Computed values

We ran HSE06 on a Be-for-Cu substitution (Be(Cu)) in L12 AuCu3 (space group Pm-3m, No. 221) (1 in 24) and found that its energy of substitution is 0.2 eV.
We ran r2SCAN on a vanadium-for-Ta substitution in TaWMoP3 (space group R3, No. 146) (1 in 4) and found that its energy of substitution is 0.1 eV.
When V substituting for Nb in YNbN2 (space group P63/mmc) (1 in 8) is calculated with r2SCAN, the energy of substitution is 1.2 eV.
We ran MACE-MPA-0 (machine-learned potential) on a Ni-for-Co substitution (Ni(Co)) (site 1 of 2) in FeCo6Ge (space group P-6m2, No. 187) (1 in 18) and found that its energy of substitution is -0.1 eV.